First-principles data

compound & space group & case & functional & remark & highest Γ-point phonon frequency [cm-1] \\
\hline
Hf$_{2}$Zr$_{3}$NbN$_{6}$ & P$\bar{6}$2m & - & PBEsol & without LO-TO splitting & 655 \\
ordered W$_{0.5}$Mo$_{0.5}$TiC$_{2}$ & R3m & - & PBEsol & without LO-TO splitting & 713 \\
stannite Cu$_{2}$CdSiTe$_{4}$ & I$\bar{4}$2m & +0.5% equibiaxial strain in (001) & PET-OMAD-S (machine-learned potential) & without LO-TO splitting & 344 \\
V2RhGa & P4/mmm & - & MACE-MPA-0 (machine-learned potential) & without LO-TO splitting & 239 \\
ordered In$_{0.5}$Ga$_{0.25}$Al$_{0.25}$Te & C2 & - & PET-MAD-S 1.6 (machine-learned potential) & without LO-TO splitting & 317 \\
Y$_{6}$NbO$_{12}$ & R$\bar{3}$ & - & PBEsol & without LO-TO splitting & 724 \\
Cs$_{2}$SrF$_{4}$ & I4/mmm & -0.5% equibiaxial strain in (001) & r²SCAN & without LO-TO splitting & 384 \\
RbSrIrH$_{6}$ & F$\bar{4}$3m & - & LDA & without LO-TO splitting & 2035 \\
ordered Cs$_{0.5}$Rb$_{0.5}$LiSe & P4mm & - & r2SCAN+D3(BJ)-ATM & without LO-TO splitting & 359 \\
PbAt$_{2}$ & P6$_{3}$mc & [11$\bar{2}$0] axis strained by +2.4%, remaining dimensions unchanged & r2SCAN+rVV10 & without LO-TO splitting & 108 \\
CsGeSe$_{3}$ & P$\bar{1}$ & in the CsSnSe$_{3}$ lattice & PBEsol & without LO-TO splitting & 292 \\
ScIn$_{5}$N$_{6}$ & P3m1 & - & PET-MAD-S 1.6 (machine-learned potential) & without LO-TO splitting & 623 \\
In$_{2}$Te$_{5}$ & I4/m & -1.5% equibiaxial strain in (001) & HSE12s & without LO-TO splitting & 197 \\
Heusler ScCo$_{2}$Sn & - & at 10 GPa & HISS & doubtful; without LO-TO splitting & 298 \\
BaCa$_{3}$Pd & Pm$\bar{3}$m & - & PBEsol & without LO-TO splitting & 190 \\
AgBiF$_{4}$ & I4$_{1}$/amd & +1.6% equibiaxial strain in (001) & r²SCAN & without LO-TO splitting & 416 \\
LaGa3Al & I4mm & - & HSE06 & without LO-TO splitting & 330 \\
L12 Pt$_{3}$Ag & Pm$\bar{3}$m & +0.8% equibiaxial strain in (001) & PBEsol & without LO-TO splitting & 205 \\
RbICl2 & R-3m & - & HSE06 & without LO-TO splitting & 269 \\
ZrTe$_{2}$ & P6$_{3}$mc & - & rVV10 & without LO-TO splitting & 208 \\
bismuthinite (Bi$_{2}$S$_{3}$) & Pnma & +0.75% equibiaxial strain in (100) & rVV10 & without LO-TO splitting & 278 \\
CuPS$_{3}$ & P4$_{2}$/mnm & at 4 GPa & PBEsol & without LO-TO splitting & 575 \\
Ti$_{5}$Co & Cmmm & - & r²SCAN & without LO-TO splitting & 275 \\
Ti$_{2}$Bi & I4/mmm & under biaxial strain of +3% in the (100) plane, other dimensions fixed & PET-OMat-S (machine-learned potential) & without LO-TO splitting & 234 \\